DFT results

crystal, symmetry, theory, result
V2MoO8, C2/m, r2SCAN, electron mass parallel to the c-axis 0.14 m0; electron effective mass m_e* along the b direction 0.16 m0
TlSrSeBr, R3m, r2SCAN+rVV10, in-plane (ab) electron effective mass 0.40 m0; electron mass parallel to the c-axis 0.50 m0
zirconolite-2M (CaZrTi2O7), -, r2SCAN, electron effective mass along [100] 2.8 m0; electron effective mass m_e* along the b direction 6.1 m0; m_e* (⊥ ab) 44 m0
Ca2AsP, R3m, r2SCAN+rVV10, in-plane (ab) electron effective mass 0.95 m0; electron mass parallel to the c-axis 0.10 m0
SrTcN3, C2/c, r2SCAN, m_e* at 3° from c 1.9 m0; electron effective mass m_e* along the b direction 3.8 m0; m_n* at 3° to the bc-plane normal 8.9 m0
C12H15NOS, P-1, r2SCAN+rVV10, effective mass of electrons at an angle of 3° to [1−11] 1.4 m0; effective mass of electrons at an angle of 26° to [111] 3.3 m0; effective mass of electrons at an angle of 12° to [1−1−1] 14 m0
Zr2O3, Pnma, r2SCAN, electron effective mass m_e* along the b direction 0.24 m0; electron mass parallel to the c-axis 0.78 m0; electron effective mass along [100] 2.0 m0
KPb2Cl5, P21/c, r2SCAN+rVV10, electron effective mass m_e* along the b direction 1.2 m0; electron effective mass at 19° from the a axis 1.6 m0; effective mass of electrons at an angle of 19° to the normal of the ab plane 2.2 m0
Tl2LaMnBr8, P-1, r2SCAN+U+rVV10, effective mass of electrons at an angle of 19° to [1−10] 1.1 m0; effective mass of electrons at an angle of 19° to the normal of the ab plane 1.7 m0; effective mass of electrons at an angle of 4° to [110] 5.3 m0
BaSr4Au2O8, I4/mmm, r2SCAN, in-plane (ab) electron effective mass 0.44 m0; electron mass parallel to the c-axis 1.2 m0
BaHgBr6, P2/m, r2SCAN+rVV10, conduction-band effective mass along the [10−1] axis 0.26 m0; electron effective mass m_e* along the b direction 1.7 m0; conduction-band effective mass along the [101] axis 4.8 m0
NaCaAlCl6, P312, r2SCAN+rVV10, in-plane (ab) electron effective mass 0.52 m0; electron mass parallel to the c-axis 0.51 m0
C12H11Br2NO2, P-1, r2SCAN+rVV10, electron effective mass at 19° from the a axis 11 m0; m_e* at 8° from c 14 m0; electron effective mass at 19° from the normal to the ac plane 21 m0
BaBi2Mo4O16, C2/c, r2SCAN, electron effective mass along [100] 1.2 m0; electron effective mass m_e* along the b direction 6.2 m0
(NH4)2MnCl6, I4/m, r2SCAN+U+rVV10, in-plane (ab) electron effective mass 0.98 m0; electron mass parallel to the c-axis 3.8 m0
Y6ZnGe2S14, P3, r2SCAN, in-plane (ab) electron effective mass 1.3 m0; electron mass parallel to the c-axis 0.44 m0
CsK2CrO4, I-42m, r2SCAN+U, in-plane (ab) electron effective mass 2.4 m0; electron mass parallel to the c-axis 4.2 m0
NaCu2AmF8, I422, r2SCAN, in-plane (ab) electron effective mass 5.2 m0; electron mass parallel to the c-axis 3.7 m0
K4ZrS4, P-1, r2SCAN+rVV10, effective mass of electrons at an angle of 21° to [1−1−1] 0.76 m0; effective mass of electrons at an angle of 3° to [01−1] 1.3 m0; electron effective mass at 21° from the a axis 1.4 m0
In5As3Se3, Pmm2, r2SCAN+rVV10, electron effective mass along [100] 0.072 m0; electron effective mass m_e* along the b direction 0.088 m0; electron mass parallel to the c-axis 0.099 m0
C9H9NNaO7PS, P-1, r2SCAN+rVV10, electron effective mass m_e* along the b direction 1.6 m0; m_n* at 6° to the bc-plane normal 9.8 m0
NaMgMnBr5, C2/c, r2SCAN+U+rVV10, m_e* at 5° from c 0.39 m0; m_n* at 5° to the bc-plane normal 0.41 m0; electron effective mass m_e* along the b direction 0.43 m0
K2AgYCl6, P21/c, r2SCAN+rVV10, effective mass of electrons at an angle of 11° to the normal of the ab plane 0.92 m0; electron effective mass m_e* along the b direction 1.0 m0; electron effective mass at 11° from the a axis 1.1 m0
Tm2Te5O13, P-1, r2SCAN+rVV10, effective mass of electrons at an angle of 14° to [01−1] 0.86 m0; effective mass of electrons at an angle of 16° to [110] 1.4 m0; effective mass of electrons at an angle of 26° to [1−10] 1.9 m0
Ba2Zn(BO3)2, C2/m, r2SCAN, effective mass of electrons at an angle of 9° to the normal of the ab plane 0.44 m0; electron effective mass m_e* along the b direction 0.45 m0; electron effective mass at 9° from the a axis 0.71 m0
Ra2OAtF, C2/m, r2SCAN+rVV10, m_n* at 5° to the bc-plane normal 0.27 m0; electron effective mass m_e* along the b direction 0.28 m0; m_e* at 5° from c 0.33 m0
Sr2PdPuO6, R-3, r2SCAN, in-plane (ab) electron effective mass 0.53 m0; electron mass parallel to the c-axis 0.90 m0
BiInTa2O8, P-1, r2SCAN, effective mass of electrons at an angle of 8° to [11−1] 1.2 m0; effective mass of electrons at an angle of 12° to [1−10] 3.3 m0; effective mass of electrons at an angle of 19° to [101] 3.6 m0
Sr6Pd5O15, C2, r2SCAN, effective mass of electrons at an angle of 8° to [10−1] 2.2 m0; electron effective mass m_e* along the b direction 4.7 m0; effective mass of electrons at an angle of 14° to [101] 9.0 m0
AgSbS2, P2/c, r2SCAN, electron effective mass at 8° from the a axis 0.26 m0; electron effective mass m_e* along the b direction 0.49 m0; effective mass of electrons at an angle of 8° to the normal of the ab plane 1.4 m0
VN2F4, P2/m, r2SCAN+U+rVV10, electron effective mass m_e* along the b direction 19 m0; electron effective mass along [100] 48 m0
BiIn2AlS6, C2/c, r2SCAN+rVV10, m_e* at 5° from c 0.38 m0; electron effective mass m_e* along the b direction 0.40 m0; m_n* at 5° to the bc-plane normal 2.0 m0